{"compound": "amorphous In-Ga-Zn-O (In:Ga:Zn = 2:1:2)", "system": "O atom (bonded to 3 In and 1 Zn at 1.95 to 2.23 Å), undefected host, quenched structure no. 7", "method": "r2SCAN with semicore states", "remark": "such values missed their lab check; a learned potential made the glass", "quadrupole coupling C_Q of ¹⁷O [MHz]": -1.98}
{"compound": "silicon dangling bond with back bonds to two oxygen atoms and one silicon atom near the interface of SiO2 with Si0.75Ge0.25(110) strained to match the silicon lattice", "system": "1.4 Å into the amorphous SiO2 from interface 1, total charge 0, reaction: Si-H + NH3 → Si-NH2 + H2", "method": "r2SCAN+rVV10", "remark": "one path at one site in one model; an end point may not be fully relaxed; more than one step, with one saddle converged; not checked against measurements", "energy of the transition state relative to the neutral passivated site alone and NH3 in the gas [eV]": 0.83}
{"compound": "vacuum-separated Hf0.5Zr0.5O2 (011) slab containing 8 cation layers and constructed from the monoclinic structure (space group P21/c)", "system": "alternately stacked Hf and Zr planes, 2 F replacing one O at a coverage of 3 substitution(s) per 38 Å² cell on each face", "method": "r2SCAN+rVV10", "remark": "not checked against measurements", "surface stress along the cell's 5.11 Å edge (positive if tensile) [N/m]": 0.51, "surface stress perpendicular to the cell's 5.11 Å edge (positive if tensile) [N/m]": -0.98, "magnitude of the shear surface stress along the cell's 5.11 Å edge [N/m]": 1.94}
{"compound": "hexagonal gallium(III) nitride", "system": "B-Al pair (B_Ga–Al_Ga), charge +1, spin 1/2, about Cs symmetry, nucleus: Ga with 4 N at 1.93 to 1.95 Å, 1.94 Å from the atom with the most spin, mean of 2 alike", "method": "DFT-HSE06", "remark": "the isotropic part lacks core polarization", "isotropic ⁶⁹Ga hyperfine coupling a [MHz]": -97.4, "axial ⁶⁹Ga hyperfine coupling b (A∥ = a + 2b) [MHz]": 0.65}
{"compound": "shorted metal-ferroelectric-metal structure of Pca2_1 Hf0.5Zr0.5O2(001) with Ti-terminated TiN(111) as top and bottom electrodes", "system": "8 cation planes thick, ordered alloy, rock-salt TiN strained to fit the film, abrupt single-domain model, polarization counted from cubic fluorite, with Ru in place of the metal of the electrode's first plane at its top interface, at the bottom electrode", "method": "r2SCAN+rVV10", "remark": "this method missed its lab check; includes any change in the interface's bonding", "change in the electron barrier on polarization switching (pointing away from the electrode minus toward it) [eV]": 0.78, "effective screening length [Å]": 0.060}
{"compound": "adsorbed Nb monomer on clean TaN(100) (cubic, distorted)", "system": "unreacted on the surface", "method": "DFT-PBEsol", "remark": "the same calculation in r2SCAN+rVV10 missed its lab check; rests on an intact structure that is metastable against reacting with the surface; the program warned about an electronic state; a soft, vacancy-free slab, unlike the real crystal", "binding energy against the free atom (positive if bound) [eV]": 4.98}
{"compound": "single N atom inserted into amorphous Ti35Al15N50", "system": "in one cell, at the most stable site, with nearby atoms Al 1.88, Ti 2.05, Ti 2.08, Ti 2.09, Ti 2.09 Å away, without zero-point energy", "method": "DFT-r2SCAN", "remark": "not checked against measurements; a learned potential made the glass", "solution energy at the most stable site (per atom, from N2 gas) [eV]": -1.98}
{"compound": "step (CH3)2NNH2* → N(CH3)2* + NH2* on the (111) surface of rhodium precovered with 1.9 (Cp) per nm²", "system": "1.57 nm² surface supercell", "method": "RPBE//rev-vdW-DF2", "remark": "any barrier to entering the layer is left out", "energy of the transition state relative to the gas-phase reactant [eV]": 0.54}
{"compound": "hydroxylated m-HfO2(-111), 2.3 terminal OH nm⁻² and 2.3 bridging OH nm⁻²", "system": "ordered monolayer of the aminosilane C22H49NSi (O-H* + R-SiMe2(NMe2) → O-SiMe2R* + HNMe2, R = octadecyl), 2.29 molecules/nm², 1 per cell", "method": "BEEF-vdW on rev-vdW-DF2 geometries", "remark": "this kind of calculation missed its lab check; such changes were mostly too negative", "change in work function on coating (the step in the vacuum level, with no band bending) [eV]": -0.35}
{"compound": "TaAl3 (tantalum trialuminide)", "space_group": "I4/mmm", "system": "D0₂₂, shear on (001) along [010] at 8 GPa confining pressure, other stresses relaxed, stress and strain zeroed at the hydrostatic state", "method": "DFT-r2SCAN", "remark": "past the first instability in r2SCAN", "distance between the Ta-Al neighbours that the load stretches most (at 24.5% shear strain) [Å]": 3.336, "distance between the Ta-Al neighbours that the load stretches most (at 28% shear strain) [Å]": 3.430, "distance between the Ta-Al neighbours that the load stretches most (at 31.5% shear strain) [Å]": 3.533}
{"compound": "zinc-blende GaAs", "space_group": "F-43m", "system": "vacancy of Ga next to interstitial H, charge -2, C3v symmetry", "method": "DFT-r2SCAN", "bond length H-As (at the defect, 64-site cell, one k-point) [Å]": 1.510, "net spin moment [μB]": 0}
{"compound": "Sb2Te3 (antimony tritelluride)", "system": "Te PKA, tetradymite structure, primary knock-on with 6 Sb bonds, 140 atoms at 0 K, r2SCAN+rVV10 cell, initial momentum along [-0.35 1 -0.65 0.03], 36° from the nearest bonded neighbour, 0.9 Å impact parameter on the Te atom 4.2 Å ahead, recoil energy 10.9 eV, single run", "method": "r2SCAN molecular dynamics", "remark": "an atom ends near the limit at which its site counts as vacant", "number of vacant Sb sites left": 1, "number of vacant Te sites left": 0.00}
{"compound": "cubic yttrium(III) oxide", "space_group": "Ia-3", "system": "substitutional Al on the Y site, charge -1, spin 1/2, on the Y site with 6 O at a mean 2.28 Å, about C1 symmetry, nucleus: O with 1 Al at 1.85 Å and 3 Y at 2.42 to 2.47 Å, 2.47 Å from the atom with the most spin", "method": "r2SCAN on HSE06 geometries", "remark": "in a test radical the isotropic part was over 25% off the all-electron value", "isotropic ¹⁷O hyperfine coupling a [MHz]": -21.4, "axial ¹⁷O hyperfine coupling b (A∥ = a + 2b) [MHz]": -2.45}
{"compound": "amorphous indium zinc oxide with an atomic In:Zn ratio of 1:3", "system": "In atom (with a share of the trapped electrons; neighbours O at 2.20, 2.28, 2.29, 2.30 and 2.47 Å; nearest metal Zn at 2.68 Å; 2.16 Å from the defect) at an O vacancy holding one H (charge -1; as H on metal; the missing O was bonded to 1 In and 3 Zn; nearest metals Zn at 1.9 Å, Zn at 2.0 Å, Zn at 2.1 Å, In at 2.2 Å and Zn at 3.1 Å)", "method": "DFT-r2SCAN", "remark": "not checked against measurements; a learned potential made the glass; it may ionize in a larger cell; metals trap two of the electrons, and in HSE06 such forms are almost never as stable as charge +1; without the cell's charged background, about 0.2 eV higher per unit of positive charge; with the core hole its sign may differ", "initial-state In 1s binding-energy shift (relative to its element's mean in the defect-free film) [eV]": 0.01, "initial-state In 1s binding-energy shift (relative to the same atom without the defect) [eV]": 0.12}
{"compound": "decomposition of surface-bound N2O to surface-bound NO and N on Mo(110) with 4.5 coadsorbed N(CH3)2 per nm²", "system": "1.12 nm² surface supercell", "method": "harmonic transition-state theory on RPBE//rev-vdW-DF2", "remark": "an adsorbed state may be short-lived; it may split as it lands; the layer rearranges into a higher form than its reference, and a lower one may exist; no saddle, as the path falls straight to the products", "log10 of the forward rate constant in s⁻¹ (200 °C)": 13.0, "log10 of the forward rate constant in s⁻¹ (300 °C)": 13.1, "log10 of the forward rate constant in s⁻¹ (400 °C)": 13.1}
{"compound": "monoclinic zirconium oxide", "system": "vacancy-Cl pair (v_O–Cl_O), charge +2, spin 1/2, on the O site with 3 Zr at a mean 2.09 Å and the O site with 3 Zr at a mean 2.09 Å, about C1 symmetry, nucleus: Zr with 6 O at 2.05 to 2.27 Å, with the most spin", "method": "DD-PBE0 on HSE06 geometries", "remark": "hardly checked against measurements for such a metal; the orbital term is left out, and may be large; the isotropic part lacks core polarization", "axial ⁹¹Zr hyperfine coupling b (A∥ = a + 2b) [MHz]": -12.7}
{"compound": "ordered Mg0.125Zn0.875Se", "space_group": "F-43m", "system": "substitutional Li on the Zn site, ordered alloy, 4b site with 4 Se nearest neighbors at an average distance of 2.47 Å, under the growth conditions most favorable for the defect, Δμ_Li = -2.13 eV and Δμ_Zn = -1.67 eV relative to the elemental phases", "method": "r2SCAN with HSE06 band edges + a hydrogenic model with r2SCAN's band mass", "remark": "not checked against measurements", "formation energy with Fermi level at valence band top (charge 0) [eV]": 1.16}
{"compound": "bare (100)-oriented germanium surface with asymmetric dimers in a primitive (2×2) pattern", "system": "N atom (in C2H6N; bonded to 2 C, and to Ge of the surface) of the adsorbed product of the step Zr(NMe2)4 → Zr(NMe2)3* + NMe2*, at a coverage of 0.78/nm²", "method": "HSE06 ΔSCF on r2SCAN+rVV10 geometries", "remark": "its lab check passed, but had no case like this; the product may have lower forms", "core-level N 1s binding energy (from the vacuum level of the adsorbate-free surface, calibrated to one measured line) [eV]": 402.58}
{"compound": "loss of one H atom from adsorbed Pt(CH2CHCH2)2 to the Pt(111) surface, leaving Pt(CH2CHCH2)(CH2CCH2)* and H*", "method": "RPBE//rev-vdW-DF2", "remark": "this method puts whole depositions too far uphill", "reaction energy (each species adsorbed separately) [eV]": 0.10}
{"compound": "SiHCl3* → SiCl3* + H* on Si-terminated C54-TiSi2(111) with preadsorbed N(CH3)2 at 3.7 nm⁻²", "system": "1.36 nm² surface supercell", "method": "rev-vdW-DF2", "remark": "this method missed its lab check on clean surfaces' barriers; the barrier may be too high, as the path starts above the reactants' lowest state; the layer rearranges into a higher form than its reference, and a lower one may exist; DFT didn't follow the whole path", "activation barrier from the adsorbed reactant [eV]": 1.11, "energy of the transition state relative to the gas-phase reactant [eV]": 0.72}
{"compound": "non-crystalline ZnSnO3", "system": "reaction Zn-O + H2 → Zn-H + H-O of one molecule with one Zn-O bond, for cleavage of an individual 2 Å Zn–O bond chosen for a low-lying transition state, target Zn bearing 4 O, departing O shared by 1 Zn and 2 Sn at 102° and 117° to that bond", "method": "r2SCAN on r2SCAN+rVV10 geometries", "remark": "barely checked against measurements; a learned potential made the glass; other bonds change too; probably about 0.2 eV too low, to judge by coupled cluster on molecules; the search is unsure in glasses with a metal; reducing the cations instead may be far more favourable", "transition-state energy (relative to the free gas and the empty glass) [eV]": 0.93, "activation barrier (from the molecule's lowest state beside the bond) [eV]": 0.27}
{"compound": "zinc-blende Si0.5Ge0.5", "system": "substitutional Nb on the Si site, ordered alloy, ground-state structure in each charge state", "method": "DFT-r2SCAN", "remark": "not checked against measurements", "relaxation volume (charge -1, Fermi level at the valence band top) [Å³]": 11.2, "relaxation volume (charge -1, Fermi level at the conduction band bottom) [Å³]": 14.0, "slope of the formation energy with tensile biaxial strain in the (001) plane (charge -1, Fermi level at the valence band top) [meV/%]": -77, "slope of the formation energy with tensile strain under uniaxial stress along [110] (charge -1, Fermi level at the valence band top) [meV/%]": -37}
{"compound": "ordered Ga0.875Al0.125As", "space_group": "F-43m", "system": "substitutional C on the Ga site, chemically ordered alloy, 4a site, 4 As neighbors, mean bond length 2.46 Å", "method": "r2SCAN with HSE06 band edges", "remark": "this method missed its lab check on levels", "zero phonon line (hole capture at charge 0) [eV]": 0.98, "relaxation energy (hole capture at charge 0) [eV]": 0.08, "emission width at 300 K (hole capture at charge 0) [eV]": 0.15}
{"compound": "rutile germanium oxide", "space_group": "P4_2/mnm", "system": "substitutional Y on the Ge site, charge +1, spin 1, about C2v symmetry, nucleus: Y with 8 O at 2.04 to 2.85 Å, part of the defect, 2.32 Å from the atom with the most spin", "method": "r2SCAN on HSE06 geometries", "net spin on the atom (in its Voronoi cell) [electrons]": -0.010}
{"compound": "bare Cu(100)", "system": "ordered monolayer of the carboxylic acid C7H5F9O2 (R-COOH → RCOO* + ½ H2, R = 1H,1H,2H,2H-perfluorohexyl), 2.63 molecules per nm², 1 per cell", "method": "BEEF-vdW on rev-vdW-DF2 geometries", "remark": "this kind of calculation missed its lab check; such changes were mostly too negative", "change in work function on coating [eV]": 0.20}
{"compound": "normal As-As bond close to the interface between Al2O3 and the As-terminated In0.5Ga0.5As(001) surface", "system": "1.2 Å into the In0.5Ga0.5As from interface 1, the upper As-terminated (001) face of In0.5Ga0.5As against Al2O3, total charge 0, reaction: among the atoms of As-As + HCl, a step that breaks As-As and As-H and forms As-As and As-H", "method": "HSE06 + transition-state theory with a kT/h prefactor", "remark": "one path at one site in one model; a more direct path may be much lower; not checked against measurements", "log10 of the zero-point-corrected forward rate per second (at 125 °C)": -7.1, "log10 of the zero-point-corrected forward rate per second (at 400 °C)": 1.3, "log10 of the zero-point-corrected reverse rate per second (at 125 °C)": -16.8, "log10 of the zero-point-corrected reverse rate per second (at 400 °C)": -4.4}
{"compound": "W(CH3)4(OH)2···H2O precursor complex on the gas-phase protolysis pathway to W(CH3)3(OH)3 + CH4", "system": "total electron spin 0", "method": "ωB97X-D3(BJ)", "entropy at 298 K and 1 bar relative to the separated reactants [J/(mol K)]": -120.8, "total Hirshfeld charge on the first reactant's atoms [e]": -0.10}
{"compound": "amorphous In-Ga-Zn-O (In:Ga:Zn = 1:2:1)", "system": "In atom (bonded to 6 O; 2.25 Å from the defect) at an O vacancy with one H 3.9 Å away (charge -1; as H on metal; the missing O was bonded to 1 In, 2 Ga and 1 Zn; the metals nearest to the vacant site are Ga at 1.8 Å, In at 2.0 Å, In at 2.2 Å, Zn at 2.5 Å and In at 3.2 Å)", "method": "HSE06 on r2SCAN geometries", "remark": "such values missed their lab check, which had only other elements; a learned potential made the glass; the structure isn't a minimum in HSE06; metals trap two of the electrons, and in HSE06 such forms are almost never as stable as charge +1", "quadrupole coupling C_Q of ¹¹⁵In [MHz]": -140}
{"compound": "bare RuAl(110)", "system": "ordered monolayer of the sulfonic acid C10H5F17O3S (R-SO3H → RSO3* + ½ H2, R = 1H,1H,2H,2H-perfluorodecyl), 3.19 molecules per nm², 2 per cell", "method": "optB88-vdW on rev-vdW-DF2 geometries", "remark": "not checked against measurements; r2SCAN+rVV10's magnetism here may be an artefact", "reaction energy per molecule (from the uncoated surface and the gas, negative if favourable) [eV]": -2.95}
{"compound": "the gas-phase dissociative ionization e⁻ + GeCl3(hfac) → GeCl2(hfac) + Cl⁺ + 2 e⁻", "system": "hfac: hexafluoroacetylacetonato", "method": "ωB97M-V//ωB97X-D3(BJ)", "remark": "not checked against measurements", "thermochemical threshold energy at 0 K [eV]": 15.96}
{"compound": "Au", "space_group": "Fm-3m", "system": "dissolved La", "method": "RPBE on r2SCAN geometries", "remark": "the same calculation in r2SCAN missed its lab check on differences between solutes", "equilibrium activation energy of diffusion by vacancies, from its most stable site [eV]": 0.30}
{"compound": "reaction Rh(CH2CHCH)* → Rh* + CH2CHCH* on Al/Rh-terminated RhAl(110) precovered with 11.9 Al per nm²", "system": "1.01 nm² surface supercell", "method": "rev-vdW-DF2", "remark": "this method puts whole depositions too far uphill", "reaction energy (each species adsorbed separately) [eV]": -0.45}